| compound | symmetry | case | method | electron affinity [eV] |
|---|---|---|---|---|
| In2SnTe (101) | I-42d, #122 | top layer half a plane of In, then Sn, from the bulk band edges | HSE06 hybrid DFT | 4.13 |
| RbC2N7O6 (100) | P-1, #2 | top layer half a plane of O, then O, from the bulk band edges | r2SCAN meta-GGA | 4.90 |
| TlFe2S2 (150) | Cmcm, #63 | top layer S, then TlFe2, from the bulk band edges | HSE06 hybrid DFT | 3.17 |
| Ca2YSbO6 (01-12) | R-3, #148 | top layer CaO, then CaO, from the bulk band edges | r2SCAN meta-GGA | 0.29 |
| TlAl(SO4)2 (01-14) | P-3m1, #164 | top layer 2 O, then O, from the bulk band edges | HSE06 hybrid DFT | 1.04 |
| Ca2CoIrO6 (010) | P2_1/c, #14 | top layer O, then O, pattern: 1 of 2 that end so, from the bulk band edges | HSE06 hybrid DFT | 5.25 |
| PtB2S4O16 (100) | P-1, #2 | top layer O, then SO2, from the bulk band edges | HSE06 hybrid DFT | 4.05 |
| La11Y5O24 | C2 | (001) surface, ending in LaO2 over Y2O2, LaO2 and LaO2, from the bulk band edges | r2SCAN meta-GGA | 1.18 |
| Cd2ZnO3 (110) | Imm2, #44 | top layer half a plane of Cd, then O, from the bulk band edges | r2SCAN meta-GGA | 5.01 |
| BaAl2O4 (001) | P2_12_12_1, #19 | top layer Ba2O2, then Al2O3, from the bulk band edges | r2SCAN meta-GGA | 0.37 |
| LiCaGaN2 (102) | P2_1/c, #14 | top layer LiGa, then N, from the bulk band edges | HSE06 hybrid DFT | 0.27 |
| CdZnTe2 | P3m1 | (10-12) surface, ending in half a plane of Te over Cd, from the bulk band edges | r2SCAN+rVV10 | 4.36 |